{"formula": "KInW2O8", "sg": "P-3m1", "xc": "r²SCAN shifted to the HSE06 gap", "direct optical absorption onset E_onset at 1 μm⁻¹ [eV]": 6.40, "calculated absorption onset relative to the band gap [eV]": 0.12, "direct optical absorption onset E_onset at 10 μm⁻¹ [eV]": 6.55, "coefficient of direct absorption for 589 nm light [per μm]": 0.00, "ideal solar conversion efficiency of a 0.5 micron thick PV cell without phonon-assisted absorption [%]": 0.0}
{"formula": "Ho₃Li₄S₈Tm", "sg": "R-3m, No. 166", "xc": "r²SCAN shifted to the HSE06 gap", "remark": "4f levels left out", "direct optical absorption onset E_onset at 1 μm⁻¹ [eV]": 3.92, "calculated absorption onset relative to the band gap [eV]": 1.03, "direct optical absorption onset E_onset at 10 μm⁻¹ [eV]": 3.98, "coefficient of direct absorption for 589 nm light [per μm]": 0.00, "ideal solar conversion efficiency of a 0.5 micron thick PV cell without phonon-assisted absorption [%]": 0.1}
{"formula": "NpCl₃ (neptunium trichloride)", "sg": "Cmcm, No. 63", "xc": "r²SCAN+rVV10 shifted to the HSE06 gap", "direct optical absorption onset E_onset at 1 μm⁻¹ [eV]": 3.47, "calculated absorption onset relative to the band gap [eV]": 0.09, "direct optical absorption onset E_onset at 10 μm⁻¹ [eV]": 4.39, "coefficient of direct absorption for 589 nm light [per μm]": 0.00, "ideal solar conversion efficiency of a 0.5 micron thick PV cell without phonon-assisted absorption [%]": 1.2}
{"formula": "C₂₀H₁₇F₅N₂O₂", "sg": "P1, No. 1", "xc": "r²SCAN+rVV10 shifted to the HSE06 gap", "direct optical absorption onset E_onset at 1 μm⁻¹ [eV]": 5.61, "calculated absorption onset relative to the band gap [eV]": 0.28, "direct optical absorption onset E_onset at 10 μm⁻¹ [eV]": 5.85, "coefficient of direct absorption for 589 nm light [per μm]": 0.00, "ideal solar conversion efficiency of a 0.5 micron thick PV cell without phonon-assisted absorption [%]": 0.0}
{"formula": "B₁₃C₂Na", "sg": "Imma, No. 74", "xc": "r²SCAN shifted to the HSE06 gap", "direct optical absorption onset E_onset at 1 μm⁻¹ [eV]": 3.75, "calculated absorption onset relative to the band gap [eV]": 0.37, "direct optical absorption onset E_onset at 10 μm⁻¹ [eV]": 4.41, "coefficient of direct absorption for 589 nm light [per μm]": 0.00, "ideal solar conversion efficiency of a 0.5 micron thick PV cell without phonon-assisted absorption [%]": 0.4}
{"formula": "H₄KNaPd", "sg": "I-4m2, No. 119", "xc": "r²SCAN shifted to the HSE06 gap", "direct optical absorption onset E_onset at 1 μm⁻¹ [eV]": 3.54, "calculated absorption onset relative to the band gap [eV]": 0.01, "direct optical absorption onset E_onset at 10 μm⁻¹ [eV]": 4.20, "coefficient of direct absorption for 589 nm light [per μm]": 0.00, "ideal solar conversion efficiency of a 0.5 micron thick PV cell without phonon-assisted absorption [%]": 1.1}
{"formula": "Ba₂CaWO₆ (barium calcium tungstate)", "sg": "I4/m, No. 87", "xc": "r²SCAN shifted to the HSE06 gap", "direct optical absorption onset E_onset at 1 μm⁻¹ [eV]": 4.74, "calculated absorption onset relative to the band gap [eV]": 0.39, "direct optical absorption onset E_onset at 10 μm⁻¹ [eV]": 4.88, "coefficient of direct absorption for 589 nm light [per μm]": 0.00, "ideal solar conversion efficiency of a 0.5 micron thick PV cell without phonon-assisted absorption [%]": 0.0}
{"formula": "BaCaF₇Ga", "sg": "P2/c, No. 13", "xc": "r²SCAN shifted to the HSE06 gap", "direct optical absorption onset E_onset at 1 μm⁻¹ [eV]": 8.85, "calculated absorption onset relative to the band gap [eV]": 0.32, "direct optical absorption onset E_onset at 10 μm⁻¹ [eV]": 9.76, "coefficient of direct absorption for 589 nm light [per μm]": 0.00, "ideal solar conversion efficiency of a 0.5 micron thick PV cell without phonon-assisted absorption [%]": 0.0}
{"formula": "CsF₆SrV", "sg": "Imma, No. 74", "xc": "r²SCAN+U shifted to the HSE06 gap", "direct optical absorption onset E_onset at 1 μm⁻¹ [eV]": 6.31, "calculated absorption onset relative to the band gap [eV]": 2.47, "direct optical absorption onset E_onset at 10 μm⁻¹ [eV]": 7.42, "coefficient of direct absorption for 589 nm light [per μm]": 0.00, "ideal solar conversion efficiency of a 0.5 micron thick PV cell without phonon-assisted absorption [%]": 0.0}
{"formula": "Ba2H3F", "sg": "Pmc21", "xc": "r²SCAN shifted to the HSE06 gap", "direct optical absorption onset E_onset at 1 μm⁻¹ [eV]": 4.81, "calculated absorption onset relative to the band gap [eV]": 0.14, "direct optical absorption onset E_onset at 10 μm⁻¹ [eV]": 4.96, "coefficient of direct absorption for 589 nm light [per μm]": 0.00, "ideal solar conversion efficiency of a 0.5 micron thick PV cell without phonon-assisted absorption [%]": 0.0}
{"formula": "Li2BaP2O7", "sg": "C2/c", "xc": "r²SCAN shifted to the HSE06 gap", "direct optical absorption onset E_onset at 1 μm⁻¹ [eV]": 8.14, "calculated absorption onset relative to the band gap [eV]": 0.71, "direct optical absorption onset E_onset at 10 μm⁻¹ [eV]": 8.89, "coefficient of direct absorption for 589 nm light [per μm]": 0.00, "ideal solar conversion efficiency of a 0.5 micron thick PV cell without phonon-assisted absorption [%]": 0.0}
{"formula": "CdFO₂Sb", "sg": "P2₁/m, No. 11", "xc": "r²SCAN+rVV10 shifted to the HSE06 gap", "direct optical absorption onset E_onset at 1 μm⁻¹ [eV]": 3.33, "calculated absorption onset relative to the band gap [eV]": 0.08, "direct optical absorption onset E_onset at 10 μm⁻¹ [eV]": 4.82, "coefficient of direct absorption for 589 nm light [per μm]": 0.00, "ideal solar conversion efficiency of a 0.5 micron thick PV cell without phonon-assisted absorption [%]": 2.0}
{"formula": "Br₈Ga₂Pt", "sg": "C2/m, No. 12", "xc": "r²SCAN+rVV10 shifted to the HSE06 gap", "direct optical absorption onset E_onset at 1 μm⁻¹ [eV]": 3.43, "calculated absorption onset relative to the band gap [eV]": 0.16, "direct optical absorption onset E_onset at 10 μm⁻¹ [eV]": 4.11, "coefficient of direct absorption for 589 nm light [per μm]": 0.00, "ideal solar conversion efficiency of a 0.5 micron thick PV cell without phonon-assisted absorption [%]": 1.3}
{"formula": "BiCrO₆Te", "sg": "P-31c, No. 163", "xc": "r²SCAN+U shifted to the HSE06 gap", "direct optical absorption onset E_onset at 1 μm⁻¹ [eV]": 3.78, "calculated absorption onset relative to the band gap [eV]": 0.11, "direct optical absorption onset E_onset at 10 μm⁻¹ [eV]": 4.53, "coefficient of direct absorption for 589 nm light [per μm]": 0.00, "ideal solar conversion efficiency of a 0.5 micron thick PV cell without phonon-assisted absorption [%]": 0.4}
{"formula": "CrF₆Yb", "sg": "R-3, No. 148", "xc": "r²SCAN+U shifted to the HSE06 gap", "direct optical absorption onset E_onset at 1 μm⁻¹ [eV]": 4.69, "calculated absorption onset relative to the band gap [eV]": 0.03, "direct optical absorption onset E_onset at 10 μm⁻¹ [eV]": 4.70, "coefficient of direct absorption for 589 nm light [per μm]": 0.00, "ideal solar conversion efficiency of a 0.5 micron thick PV cell without phonon-assisted absorption [%]": 0.0}
{"formula": "BiCl₃KNO₃", "sg": "P2₁/c, No. 14", "xc": "r²SCAN shifted to the HSE06 gap", "direct optical absorption onset E_onset at 1 μm⁻¹ [eV]": 4.82, "calculated absorption onset relative to the band gap [eV]": 0.03, "direct optical absorption onset E_onset at 10 μm⁻¹ [eV]": 5.10, "coefficient of direct absorption for 589 nm light [per μm]": 0.00, "ideal solar conversion efficiency of a 0.5 micron thick PV cell without phonon-assisted absorption [%]": 0.0}
{"formula": "rhodochrosite (manganese carbonate)", "sg": "R-3c, No. 167", "xc": "r²SCAN+U shifted to the HSE06 gap", "direct optical absorption onset E_onset at 1 μm⁻¹ [eV]": 5.61, "calculated absorption onset relative to the band gap [eV]": 0.19, "direct optical absorption onset E_onset at 10 μm⁻¹ [eV]": 5.87, "coefficient of direct absorption for 589 nm light [per μm]": 0.00, "ideal solar conversion efficiency of a 0.5 micron thick PV cell without phonon-assisted absorption [%]": 0.0}
{"formula": "MoO₃ (molybdenum trioxide)", "sg": "R3c, No. 161", "xc": "r²SCAN shifted to the HSE06 gap", "direct optical absorption onset E_onset at 1 μm⁻¹ [eV]": 3.81, "calculated absorption onset relative to the band gap [eV]": 0.12, "direct optical absorption onset E_onset at 10 μm⁻¹ [eV]": 4.44, "coefficient of direct absorption for 589 nm light [per μm]": 0.00, "ideal solar conversion efficiency of a 0.5 micron thick PV cell without phonon-assisted absorption [%]": 0.3}
{"formula": "BiCd2O2(AsO4)", "sg": "Cmc21", "xc": "r²SCAN shifted to the HSE06 gap", "direct optical absorption onset E_onset at 1 μm⁻¹ [eV]": 3.93, "calculated absorption onset relative to the band gap [eV]": 0.24, "direct optical absorption onset E_onset at 10 μm⁻¹ [eV]": 4.89, "coefficient of direct absorption for 589 nm light [per μm]": 0.00, "ideal solar conversion efficiency of a 0.5 micron thick PV cell without phonon-assisted absorption [%]": 0.1}
{"formula": "Br₈CsSbZn₂", "sg": "R-3, No. 148", "xc": "r²SCAN shifted to the HSE06 gap + SOC", "direct optical absorption onset E_onset at 1 μm⁻¹ [eV]": 3.37, "calculated absorption onset relative to the band gap [eV]": 0.12, "direct optical absorption onset E_onset at 10 μm⁻¹ [eV]": 3.50, "coefficient of direct absorption for 589 nm light [per μm]": 0.00, "ideal solar conversion efficiency of a 0.5 micron thick PV cell without phonon-assisted absorption [%]": 1.8}
{"formula": "Cl₄CsLiZn", "sg": "P2₁/m, No. 11", "xc": "r²SCAN+rVV10 shifted to the HSE06 gap", "direct optical absorption onset E_onset at 1 μm⁻¹ [eV]": 6.11, "calculated absorption onset relative to the band gap [eV]": 0.26, "direct optical absorption onset E_onset at 10 μm⁻¹ [eV]": 6.91, "coefficient of direct absorption for 589 nm light [per μm]": 0.00, "ideal solar conversion efficiency of a 0.5 micron thick PV cell without phonon-assisted absorption [%]": 0.0}
{"formula": "Br₆CeCsNa₂", "sg": "R3, No. 146", "xc": "r²SCAN+U shifted to the HSE06 gap", "direct optical absorption onset E_onset at 1 μm⁻¹ [eV]": 6.08, "calculated absorption onset relative to the band gap [eV]": 1.25, "direct optical absorption onset E_onset at 10 μm⁻¹ [eV]": 6.98, "coefficient of direct absorption for 589 nm light [per μm]": 0.00, "ideal solar conversion efficiency of a 0.5 micron thick PV cell without phonon-assisted absorption [%]": 0.0}
{"formula": "Rb3Y2BiSe6", "sg": "C2/m", "xc": "r²SCAN shifted to the HSE06 gap + SOC", "direct optical absorption onset E_onset at 1 μm⁻¹ [eV]": 2.77, "calculated absorption onset relative to the band gap [eV]": 0.03, "direct optical absorption onset E_onset at 10 μm⁻¹ [eV]": 2.78, "coefficient of direct absorption for 589 nm light [per μm]": 0.00, "ideal solar conversion efficiency of a 0.5 micron thick PV cell without phonon-assisted absorption [%]": 7.5}
{"formula": "CK₃MnO₇P", "sg": "P2₁/m, No. 11", "xc": "r²SCAN+U shifted to the HSE06 gap", "direct optical absorption onset E_onset at 1 μm⁻¹ [eV]": 6.27, "calculated absorption onset relative to the band gap [eV]": 1.16, "direct optical absorption onset E_onset at 10 μm⁻¹ [eV]": 7.35, "coefficient of direct absorption for 589 nm light [per μm]": 0.00, "ideal solar conversion efficiency of a 0.5 micron thick PV cell without phonon-assisted absorption [%]": 0.0}
{"formula": "Br₈H₂KU", "sg": "P-1, No. 2", "xc": "r²SCAN+rVV10 shifted to the HSE06 gap", "direct optical absorption onset E_onset at 1 μm⁻¹ [eV]": 3.40, "calculated absorption onset relative to the band gap [eV]": 0.45, "direct optical absorption onset E_onset at 10 μm⁻¹ [eV]": 3.61, "coefficient of direct absorption for 589 nm light [per μm]": 0.00, "ideal solar conversion efficiency of a 0.5 micron thick PV cell without phonon-assisted absorption [%]": 1.6}
{"formula": "CaSn2F6", "sg": "P-1", "xc": "r²SCAN+rVV10 shifted to the HSE06 gap", "direct optical absorption onset E_onset at 1 μm⁻¹ [eV]": 4.49, "calculated absorption onset relative to the band gap [eV]": 0.20, "direct optical absorption onset E_onset at 10 μm⁻¹ [eV]": 4.92, "coefficient of direct absorption for 589 nm light [per μm]": 0.00, "ideal solar conversion efficiency of a 0.5 micron thick PV cell without phonon-assisted absorption [%]": 0.0}
{"formula": "Tl₂CO₃ (thallium carbonate)", "sg": "C2/m, No. 12", "xc": "r²SCAN+rVV10 shifted to the HSE06 gap", "direct optical absorption onset E_onset at 1 μm⁻¹ [eV]": 4.01, "calculated absorption onset relative to the band gap [eV]": 0.42, "direct optical absorption onset E_onset at 10 μm⁻¹ [eV]": 4.20, "coefficient of direct absorption for 589 nm light [per μm]": 0.00, "ideal solar conversion efficiency of a 0.5 micron thick PV cell without phonon-assisted absorption [%]": 0.0}
{"formula": "K₃O₄Ta", "sg": "I-42m, No. 121", "xc": "r²SCAN shifted to the HSE06 gap", "direct optical absorption onset E_onset at 1 μm⁻¹ [eV]": 5.75, "calculated absorption onset relative to the band gap [eV]": 0.77, "direct optical absorption onset E_onset at 10 μm⁻¹ [eV]": 7.13, "coefficient of direct absorption for 589 nm light [per μm]": 0.00, "ideal solar conversion efficiency of a 0.5 micron thick PV cell without phonon-assisted absorption [%]": 0.0}
{"formula": "NpCl4", "sg": "C2/m", "xc": "r²SCAN+rVV10 shifted to the HSE06 gap", "direct optical absorption onset E_onset at 1 μm⁻¹ [eV]": 2.90, "calculated absorption onset relative to the band gap [eV]": 0.14, "direct optical absorption onset E_onset at 10 μm⁻¹ [eV]": 4.36, "coefficient of direct absorption for 589 nm light [per μm]": 0.00, "ideal solar conversion efficiency of a 0.5 micron thick PV cell without phonon-assisted absorption [%]": 5.5}
{"formula": "Br₅Tl₃Zn", "sg": "I4/mcm, No. 140", "xc": "r²SCAN+rVV10 shifted to the HSE06 gap", "direct optical absorption onset E_onset at 1 μm⁻¹ [eV]": 3.75, "calculated absorption onset relative to the band gap [eV]": 0.07, "direct optical absorption onset E_onset at 10 μm⁻¹ [eV]": 4.10, "coefficient of direct absorption for 589 nm light [per μm]": 0.00, "ideal solar conversion efficiency of a 0.5 micron thick PV cell without phonon-assisted absorption [%]": 0.4}
{"formula": "Au₃F₁₂La", "sg": "R-3c, No. 167", "xc": "r²SCAN shifted to the HSE06 gap", "direct optical absorption onset E_onset at 1 μm⁻¹ [eV]": 4.64, "calculated absorption onset relative to the band gap [eV]": 0.12, "direct optical absorption onset E_onset at 10 μm⁻¹ [eV]": 6.17, "coefficient of direct absorption for 589 nm light [per μm]": 0.00, "ideal solar conversion efficiency of a 0.5 micron thick PV cell without phonon-assisted absorption [%]": 0.0}
{"formula": "orthorhombic bismuth trifluoride", "xc": "r²SCAN shifted to the HSE06 gap + SOC", "direct optical absorption onset E_onset at 1 μm⁻¹ [eV]": 5.14, "calculated absorption onset relative to the band gap [eV]": 0.07, "direct optical absorption onset E_onset at 10 μm⁻¹ [eV]": 5.16, "coefficient of direct absorption for 589 nm light [per μm]": 0.00, "ideal solar conversion efficiency of a 0.5 micron thick PV cell without phonon-assisted absorption [%]": 0.0}